Simulation summary

compound, space group, system, method, remark, substitution energy [eV]
cubic Rh7Pd, Fm-3m, "substitutional In on the Pd site, site fraction 1/4", PET-MAD-S 1.6 (machine-learned potential), -, -0.77
cubic ZnAl5S8, F-43m, "substitutional Se on the S site (next to 3 Al and 1 Zn), site fraction 1/32", PET-MAD-S 1.6 (machine-learned potential), -, 0.63
hexagonal HfPdSn, P6_3mc, "substitutional Sc on the Hf site, site fraction 1/12", r²SCAN, -, -0.82
orthorhombic Pb6S5Se, Pmmm, "substitutional As on the S site (site 3 of 3), site fraction 1/10", HSE06, doubtful: it includes the strain energy of another functional's geometry, 1.86
tetragonal Mg3NbIr4, P4/mmm, "substitutional Pb on the Mg site (site 3 of 3), site fraction 1/12", PBEsol, -, 1.44
orthorhombic Nb14WPt, Cmmm, "substitutional Mo on the Nb site (site 3 of 6), site fraction 1/28", PET-MAD-S 1.6 (machine-learned potential), -, -0.13
triclinic ZrCu2Zn10, P-1, "substitutional Cd on the Zn site (10-fold site), site fraction 1/20", PBEsol, -, 0.76
Ga4Al3Sb7, R3, "Zn substituting for Ga (site 2 of 2), 1 in 8", SevenNet-l3i5+D3(BJ) (machine-learned potential), -, 0.06
monoclinic La3Pd4Zn4, C2/m, "substitutional Li on the Pd site (next to 3 La and 6 Zn), site fraction 1/12", BLYP, doubtful: it includes the strain energy of another functional's geometry, 1.41
trigonal ordered Sn0.5Si1.5GeC, P3m1, "substitutional In on the Si site (next to 3 C and 1 Ge), site fraction 1/12", SevenNet-0 (machine-learned potential), -, -0.14
Ni4Cu3Zn, I4/mmm, "Al substituting for Zn, 1 in 4", PBEsol, -, -1.30
monoclinic ordered In0.5Ga0.5P0.875As0.125, Cm, "substitutional Cd on the In site (site 1 of 4), site fraction 1/12", HSE06, -, 1.36